Computed values

At the r2SCAN ΔSCF on r2SCAN+rVV10 geometries level, a surface Al atom (bonded to F and 4 O, and to F of the adsorbate; 1.8 Å below the adsorbate-free surface's top heavy atom) beside intact adsorbed MoF6 on non-crystalline Al2O3 carrying 7.2 fluorine atoms per nm² of surface (coverage 0.90 per nm²) (remark: its lab check passed, but had no case like this; one small patch, and a learned potential made the glass; the surface is metastable, as it has a lower form; its calibration, in a metal, may not carry over; at best metastable, as a reacted form is lower) shows an EB(Al 2p3/2) (adsorbate-free surface E_vac = 0, calibrated to one experimental line) of 82.03 eV.

At the PBEsol ΔSCF on r2SCAN+rVV10 geometries level, a surface Al atom (bonded to 3 N, and to F of the adsorbate; 0.2 Å below the adsorbate-free surface's top heavy atom; one of 2 alike) beside intact adsorbed SiF4 on bare AlN(10-10) (coverage 1.08 per nm²) (remark: its lab check passed, but had no case like this; its calibration, in a metal, may not carry over; at best metastable, as a reacted form is lower) shows an EB(Al 2p3/2) (adsorbate-free surface E_vac = 0, calibrated to one experimental line) of 78.35 eV.